Computed values

Compound	Space group	Case	Functional	Result
Ge12Si12O47Te	P1	-	HSE	calculated E<sub>g</sub> (with SOC) 3.58 eV
Nb<sub>4</sub>SiS<sub>8</sub>F<sub>3</sub>	R3m, #160	-	vdW-DF3-opt2	magnetization M 0.00 μ_B/atom
CsKSi<sub>2</sub>	P23, #195	-	r²SCAN	electronic contribution to the dielectric constant from r2SCAN 5.47
Ba<sub>2</sub>CdSeO<sub>6</sub>	Fm-3m, #225	-	HSE	calculated direct band gap 1.80 eV; calculated E<sub>g</sub> (with SOC) 1.80 eV; ρ 6.88 g/cm³; energy relative to the most stable decomposition products 66 meV/atom
MgCuAl2	Cmcm	(170) surface	r²SCAN	E<sub>surf</sub> 1.14 J/m2
(312)-oriented Zr<sub>4</sub>NiGe surface	I422, #97	treated as non-magnetic	GGA-PBEsol	E<sub>surf</sub> 1.95 J/m2
KLiY<sub>2</sub>Ge<sub>2</sub>S<sub>6</sub>	R-3, #148	-	r2SCAN+rVV10	incompressibility 32 GPa
NdSc(BO<sub>3</sub>)<sub>2</sub>	R-3, #148	-	r²SCAN	ρ 4.42 g/cm³; energy relative to the most stable decomposition products 17 meV/atom